Calculated properties

Formula	Space group	Theory	Result
CaGeF6	R-3	r²SCAN	Ge 4s electron count per atom (filled states) 0.5; mean energy of the filled germanium 4s states measured from the valence band edge -6.19 eV; Ge 4p electron count per atom (filled states) 0.7; mean energy of the filled germanium 4p states measured from the valence band edge -3.46 eV; F 2p electron count per atom (filled states) 5.6; mean energy of the filled fluorine 2p states measured from the valence band edge -1.30 eV
Ta₆NiRh₅	Immm, #71	r²SCAN	EFG Vzz (Ni) -0.71 ×10²¹ V/m²; electric field gradient asymmetry η at the nickel nucleus 0.06; Ni quadrupolar coupling constant CQ (absolute value) 2.79 MHz; highest Ni NQR frequency 1.40 MHz
VGa	P4/mmm, #123	r²SCAN	net magnetization 0.00 Bohr magnetons per atom
Fe2(TeO3)Cl2	P21/m	r2SCAN+U+rVV10	net magnetization 0.00 Bohr magnetons per atom
BaCuBe2F8	C2/m	r²SCAN	hole effective density of states (Nv) at 300 K 1.1e+21 per cm³; energy separation to the next valence band of the same spin 0.73 eV; splitting between the highest spin-up and highest spin-down valence states 0.75 eV
YCo6Si4	P-6m2	r²SCAN	Y 4d electron count per atom (filled states) 2.4; yttrium 4d band centre (filled states only, Fermi level at zero) -3.07 eV; Co 3d electron count per atom (filled states) 8.0; cobalt 3d band centre (filled states only, Fermi level at zero) -1.97 eV; Si 3p electron count per atom (filled states) 3.0; silicon 3p band centre (filled states only, Fermi level at zero) -4.26 eV
Li₃Mg₁₃	Amm2, #38	r²SCAN	formation enthalpy -0.02 eV atom⁻¹
CaLaIrPd	F-43m	r²SCAN	interband contribution to ε2 at 0.5 eV 86; interband contribution to ε2 at 0.75 eV 77; interband contribution to ε2 at 1 eV 51; interband contribution to ε2 at 1.25 eV 35; interband contribution to ε2 at 1.5 eV 29; interband contribution to ε2 at 2 eV 17